DFT results

We ran r²SCAN, from the Fermi surface on GaAl2C (R-3m) and found that its mean free-carrier plasma frequency ωpl is 5.05 eV.
When Zr5Bi3S (P63/mcm) is calculated with r²SCAN, from the Fermi surface, the mean free-carrier plasma frequency ωpl is 2.75 eV.